Simulation summary

| crystal | space group | case | theory | work function [eV] |
|---|---|---|---|---|
| Ga1 N2 Ti3 | P6$_3$/mmc | (10-10) face | DFT (r2SCAN) | 3.56 |
| B1 Co3 Ge1 Y1 | P6/mmm | (10-12) face | DFT (r2SCAN) | 4.30 |